Calculations on CrAl in Pnma with mBEEF (remark: doubtful) yield a largest local spin magnetic moment μ_spin of 2.511 Bohr magnetons.

Calculations on the point defect P_S (site 3 of 3) in Y3NiAlS7 in P63, hexagonal (1 in 14) with DFT (PBEsol) yield a largest local spin magnetic moment μ_spin of 0.917 Bohr magnetons.

With r2SCAN meta-GGA, we obtain for Nb substituting for V in SrVSi2O7 in P21/m (1 in 4) a largest local spin magnetic moment μ_spin of 0.786 Bohr magnetons.

Calculations on the point defect W_Ti in β-Al2TiO5 (1 in 6) with r2SCAN meta-GGA (remark: doubtful: differences from other cells or methods may come from unequal k-meshes, smearings or other settings) yield a largest local spin magnetic moment μ_spin of 0.922 Bohr magnetons.

Calculations on Pb2HfRuO6 in I4/m with HSE06 hybrid DFT yield a largest local spin magnetic moment μ_spin of 1.483 Bohr magnetons.

Calculations on γ-CuMoO4 in P-1 with r2SCAN+rVV10 yield a largest local spin magnetic moment μ_spin of 0.691 Bohr magnetons.

Calculations on MnCl2Br2 in P-1, triclinic with r2SCAN+rVV10 yield a largest local spin magnetic moment μ_spin of 3.036 Bohr magnetons.

Calculations on Ba2La2NiTe2O12 in R-3, rhombohedral with r2SCAN+rVV10 yield a largest local spin magnetic moment μ_spin of 1.691 Bohr magnetons.

With r2SCAN meta-GGA, we obtain for NiSiO3 in C2/c, monoclinic a largest local spin magnetic moment μ_spin of 1.718 Bohr magnetons.

With r2SCAN0, we obtain for RbTbS2 in R-3m a largest local spin magnetic moment μ_spin of 5.884 Bohr magnetons.

Calculations on the point defect Ta_Al in orthorhombic perovskite ScAlO3 (1 in 8) with r2SCAN meta-GGA (remark: doubtful: differences from other cells or methods may come from unequal k-meshes, smearings or other settings) yield a largest local spin magnetic moment μ_spin of 0.649 Bohr magnetons.

With r2SCAN meta-GGA, we obtain for NpO in Fm-3m, cubic a largest local spin magnetic moment μ_spin of 3.087 Bohr magnetons.

With DFT (PBEsol), we obtain for Rb2MnHgCl6 in I4/mmm, tetragonal (remark: not the ground state) a largest local spin magnetic moment μ_spin of 4.282 Bohr magnetons.

Calculations on CsCrP2S7 in C2, monoclinic with PBEsol+U yield a largest local spin magnetic moment μ_spin of 3.148 Bohr magnetons.

Calculations on SrCaCu2F8 in I-4 with LDA+U yield a largest local spin magnetic moment μ_spin of 0.755 Bohr magnetons.

With r2SCAN+rVV10, we obtain for the (010) surface of Co2V2O7 in C2/m (8.5 Å film) a largest local spin magnetic moment μ_spin of 2.579 Bohr magnetons.